DFT results

HSE06 run on SiO2 on (001)-oriented Si (structure model 3), Si dangling bond (backed by three Si, a model of the Pb1 centre) near the interface, depth 1.1 Å in Si at interface 1, E_F at the Si valence-band maximum, relative to isolated H2 molecules (remark: one site in one model; not checked against measurements) finished: formation energy from the H-passivated site (charge +1) = 0.93 eV, formation energy from the H-passivated site (charge 0) = 1.05 eV, formation energy from the H-passivated site (charge -1) = 2.13 eV